Crystal & Space group & Case & Functional & Remark & Result & measured \\
\hline
O₂₀Tc₃Ti₆V & No. 109 & - & r2SCAN+U & - & energy of the lowest non-ferromagnetic order relative to the ferromagnetic state -47 meV per magnetic atom & - \\
F₈MgMo & No. 147 & - & r2SCAN+rVV10 & - & volume 13.8 Å^3/atom & - \\
HMn₃Pt & No. 115 & - & r²SCAN & - & net magnetic moment μ 0.00 μB/atom & - \\
TiSi2N4 & Fd-3m & - & r²SCAN & - & shear modulus G 141 GPa; E-modulus 363 GPa & - \\
AgNbO₃ & No. 80 & - & G0W0 with spin-orbit coupling & - & theoretical band-gap energy 3.42 eV & AgNbO3 (phase not stated): band gap 2.86 eV \\
NaFeS2 & I4/mcm & - & r²SCAN & - & ΔEf -0.87 eV atom⁻¹ & - \\
Cu₂RuS₃ & No. 12 & - & r2SCAN+rVV10 & - & ΔEf -0.22 eV atom⁻¹ & - \\
AgMoSi₂ & No. 99 & - & r²SCAN & the magnetic order is undecided & net magnetic moment μ 0.06 μB/atom & - \\
AlGeSe & No. 164 & - & r2SCAN+rVV10 & - & mass density 4.09 g/cm3; E_hull (compound itself excluded from the hull) 11 meV per atom; E_coh 4.08 eV atom⁻¹ & - \\
Fe3Co2Si2 & P-4m2 & - & r²SCAN & - & maximum local magnetic moment 2.85 μB; magnetization 1.27 T; spin polarization ratio at the Fermi energy (absolute value) 8 %; energy of the lowest non-ferromagnetic order relative to the ferromagnetic state 184 meV per magnetic atom & - \\
PtRh2Se5 & R-3m & - & r2SCAN+rVV10 & - & volume 20.4 Å^3/atom & - \\
Rb2ThIrO6 & R3 & - & r²SCAN & - & bulk modulus 53 GPa & - \\
GeO2 & P21/c & - & HSE & - & theoretical band-gap energy 4.07 eV & GeO2 (rutile, P42/mnm): band gap 4.68 eV \\
AgF₆KNi & No. 216 & (210)-oriented surface & r2SCAN+U & may be polar & specific surface energy 0.67 J m⁻² & - \\
N₄SiSr₂Zn₂ & No. 14 & - & r²SCAN & - & volume 15.0 Å^3/atom & - \\
BRu₂V & No. 11 & - & r²SCAN & - & volume 11.5 Å^3/atom & - \\